Crystal, Symmetry, Case, Functional, Remark, Result
PdTe2, P-3m1, "Zr substituting for Pd, 1 in 9", r2SCAN, -, substitution energy -0.81 eV
Al1 B1 Cu2 S4, I-4, "Zn_Al, site fraction 1/4", LDA, doubtful, net spin moment of the cell 0.348 μB; largest spin moment on one atom 0.027 μB
LiH2SeI, Pmma, "neutral H vacancy, 40-atom cell", HSE06, -, theoretical widest gap near the Fermi level 2.436 eV; theoretical gap between filled and empty levels 1.450 eV; net spin moment of the cell 1 μB; largest spin moment on one atom 0.216 μB
In3 Pt1 Y4, -, "(110)-oriented film, thickness t ≈ 10 Å (ordered-cell indices), La substitution at the outermost Y sites", PBEsol, -, work function 2.85 eV